Simulation summary

We ran rev-vdW-DF2 on Hf2Zr2SnSe10 (P-3m1) and found that its calculated largest gap near E_F is 0.260 eV and its calculated HOMO-LUMO gap is 0.260 eV.
When AlNO₂Zn₂ (Cmc2₁) is calculated with hybrid DFT (HSE06), the calculated largest gap near E_F is 3.317 eV and the calculated HOMO-LUMO gap is 3.317 eV.
We ran sX-LDA on Po₃Rb₂ (Cc) and found that its calculated largest gap near E_F is 0.403 eV and its calculated HOMO-LUMO gap is 0.403 eV.
We ran hybrid DFT (HSE06) on a Cu-for-Si substitution (site 1 of 2) in O₂Si (C2/c) (substitution level 1/12) and found that its calculated largest gap near E_F is 4.887 eV, its calculated HOMO-LUMO gap is 1.990 eV, its net μ_spin per cell is 3 μB and its largest local spin magnetic moment μ_spin is 1.173 μB. Measurements on undoped O2Si (amorphous) find a band gap of 8.9 eV (approximate).
When AuGaS₂ (R-3m) is calculated with r²SCAN+rVV10, the calculated largest gap near E_F is 0.917 eV and the calculated HOMO-LUMO gap is 0.917 eV.
We ran hybrid DFT (HSE06) on ordered ZnS₀.₆₂₅Se₀.₃₇₅ (R3m) and found that its calculated largest gap near E_F is 2.554 eV and its calculated HOMO-LUMO gap is 2.554 eV.
We ran HISS on HfSe₆Sn₂ (P-3m1) and found that its calculated largest gap near E_F is 1.445 eV and its calculated HOMO-LUMO gap is 1.445 eV.
When Pb₇S₄Se₃ (C2/m) is calculated with HSEsol, the calculated largest gap near E_F is 0.689 eV and the calculated HOMO-LUMO gap is 0.689 eV.
We ran hybrid DFT (HSE06) on a Sn-for-S substitution in rocksalt CdS (substitution level 1/16) (remark: doubtful: the moment doesn't fit the electron count, so bands are partly filled on this k-mesh) and found that its calculated largest gap near E_F is 0.333 eV, its calculated HOMO-LUMO gap is 0.000 eV, its net μ_spin per cell is 2.714 μB and its largest local spin magnetic moment μ_spin is 0.675 μB. In the lab, undoped CdS (P63mc) shows a band gap of 2.4 eV (295 K).
When a neutral Ti vacancy in Ba₃O₉Ti₂Zr (P-3m1) (cell size N_atoms = 30) is calculated with hybrid DFT (HSE06), the calculated largest gap near E_F is 0.943 eV, the calculated HOMO-LUMO gap is 0.536 eV, the net μ_spin per cell is 4 μB and the largest local spin magnetic moment μ_spin is 0.612 μB.
We ran DFT (LDA) on an In-for-Pt substitution (next to 3 Se and 3 Te) in a sheet of Pt₃Se₄Te₂ (substitution level 1/9) and found that its calculated largest gap near E_F is 0.767 eV and its calculated HOMO-LUMO gap is 0.000 eV.
When neutral Se on the Ge site in GeMg₂Se₄ (I-42m) (cell size N_atoms = 35) is calculated with evGW0@r²SCAN, the calculated largest gap near E_F is 2.222 eV and the calculated HOMO-LUMO gap is 2.222 eV. When undoped GeMg2Se4 (orthorhombic, Pnma) is measured, the band gap is 2.02 eV (single crystal).